Computed values

CHGNet 0.3.0+D3(BJ) (machine-learned potential) gives Br4 C6 O6 Ru2 (space group C2/m, monoclinic) (at a pressure of 2 GPa) a mean atomic volume of 16.6 Å^3/atom.